Calculated properties

| Compound | Space group | Case | Theory | Magnetic moment on the Ru atom [μB] |
|---|---|---|---|---|
| Ir | Fm-3m | ruthenium as a solute on the (111) face, Ru dopant occupying a surface Ir lattice site at the step foot, one dopant per 8.1 Å step length, non-reconstructed (332) vicinal slab, 12.5 Å terraces, close-packed B-step with a triangular microfacet | RPBE on rescaled PBEsol geometries | 0.0 |